DFT results

HISS run on HfRh2Ga in I4/mmm finished: density of states within about 0.2 eV of the Fermi level = 0.183 states/eV per atom, mean Fermi velocity = 9.624 10⁵ m/s